Formula; Space group; Method; Result
Fe₆O₅F₇; P1; r2SCAN+U; magnetisation μ0M 0.058 T
Ir₃Te₄Se₂; C2/m; r²SCAN; density of electronic states at εF 0.17 per eV per atom
NaLi3CoTeO6; C2; r2SCAN+U shifted to the HSE06 gap; "long-wavelength refractive index 1.80; high-frequency relative permittivity 3.24; index of refraction at 589 nm 1.83; long-wavelength Δn 0.053; birefringence value (Δn) at λ = 589 nm 0.059; Abbe's number 43"
Ag3GaAl6; P-3m1; r²SCAN; "Ag 4d orbital occupancy per atom 9.8; normalized first moment of the occupied Ag 4d projected density of states about EF -5.80 eV; Ga 4s orbital occupancy per atom 1.2; normalized first moment of the occupied Ga 4s projected density of states about EF -5.31 eV; Ga 4p orbital occupancy per atom 1.9; normalized first moment of the occupied Ga 4p projected density of states about EF -4.72 eV"